Task: estimate the rev-vdW-DF2 result for W(CH3C(CH2)(CH3)N) adsorbed on Si-terminated tetragonal WSi2(112).
Answer: d(W_ads–Si_surf), shortest 2.48 Å, minimum W-W bond length between adsorbate and surface 3.12 Å, d(C_ads–Si_surf), shortest 1.93 Å, length of the longest C-C bond within the adsorbed species 1.57 Å, W-N bond length of the adsorbed species 1.79 Å and C-N bond length of the adsorbed species 1.44 Å